Computed values

Crystal, Symmetry, Theory, DOS(EF) [per eV per atom]
monoclinic intermetallic FeCo3, "P2_1/m, No. 11", DFT-r2SCAN, 0.76
tetragonal vanadium digermanide, "I4/mcm, No. 140", DFT-r2SCAN, 0.52
monoclinic Ni6PtB3 (nickel platinum boride), "P2_1/m, No. 11", DFT-r2SCAN, 0.49
rhombohedral AuGe3Te4Y8, "R-3m, No. 166", r2SCAN+rVV10, 0.46
tetragonal ordered ScIn0.2Al0.8, "P4/mmm, No. 123", DFT-r2SCAN, 0.39
rhombohedral intermetallic La3Ni2Al7, "R-3m, No. 166", DFT-r2SCAN, 0.49
VPdPt, Cmcm, DFT-r2SCAN, 0.52
trigonal intermetallic Y3ZrAl8, "P3m1, No. 156", DFT-r2SCAN, 0.46